DFT results

r2SCAN meta-GGA gives diffusion of the pair of substitutional P and a vacancy on Al sites in bulk θ-CuAl2 (remark: not checked against measurements) a migration barrier Em of 0.92 eV.

HSE06 hybrid DFT predicts that diffusion of the B interstitial or interstitialcy along the Σ3 (111)[1-10] symmetric tilt grain boundary in diamond-cubic Si (q = 0 e) (remark: not checked against measurements; a filled level lies in the conduction band, so the defect's own charge may not be the cell's) has an Em along [1-10] of 0.59 eV, an Em along [11-2] of 0.59 eV, a minimum migration barrier over directions, relative to the bulk value of 0.28 eV and a migration barrier in the easiest direction minus the bulk's, plus the segregation energy of -0.05 eV.

optB86b-vdW on r²SCAN geometries predicts that Cu diffusing interstitially in tantalum(III) nitride (TaN) (P-62m) (remark: not checked against measurements) has an Em along [001] of 2.20 eV, a 3D migration barrier of 2.80 eV, an energy cost of the true interstitial over the most stable form, where it replaces a host atom on its site of 0.61 eV and an activation energy for migration as a true interstitial, with no stop on a host atom's site of 1.59 eV.

optB86b-vdW on r²SCAN geometries predicts that Au diffusing interstitially in ruthenium monosilicide (RuSi) (Pm-3m) (remark: not checked against measurements; sensitive to the numerical settings) has a 3D migration barrier of 1.10 eV and a highest saddle-point energy along the Au diffusion path relative to bulk Au of 9.00 eV.

optB86b-vdW on r²SCAN geometries predicts that vacancy-mediated migration of W in Ni2Al3 (P-3m1) (Ni-site substitutional–vacancy pair, vacancy also on the Ni site) (remark: not checked against measurements; an upper bound; activation energies built on it missed their lab check) has a migration energy in the (001) plane of 2.31 eV, an upper bound on the 3D migration barrier of 2.95 eV and an E_saddle,max (solute hops) − E_min (solute–vacancy pair) of 2.08 eV.

r2SCAN meta-GGA gives diffusion of the pair of substitutional As and a vacancy on Si sites along the coincidence interface of C54 TiSi2(001) with Si-terminated 3C-SiC(111) (surface unit cell ratio 3:7, rotation angle 10.7°, SiC strain 1.6% and 1%, axis convention a < b < c) (remark: this method missed its lab check; an idealized interface) an Em along [110] of 2.04 eV, an activation energy for in-plane migration normal to [110] of 2.04 eV, a minimum migration barrier over directions, relative to the bulk value of 1.34 eV and a migration barrier in the easiest direction minus the bulk's, plus the segregation energy of -0.86 eV.

RPBE predicts that diffusion of the pair of substitutional Al and a vacancy on Ti sites along the (131) twin boundary in C54 TiSi2 (with a the shortest axis and c the longest) (remark: not checked against measurements; a path might leave an antisite behind; a lower path may exist) has an Em along [10-1] of 3.47 eV, an activation energy for in-plane migration normal to [10-1] of 4.28 eV, a minimum migration barrier over directions, relative to the bulk value of -0.29 eV and a migration barrier in the easiest direction minus the bulk's, plus the segregation energy of -1.82 eV.

DFT (PBEsol) predicts that Pd migration by the interstitial mechanism in cubic Sc2O3 (Ia-3) (path: the lowest for long-range travel, charge 0) (remark: not checked against measurements) has a diffusion barrier of 0.67 eV.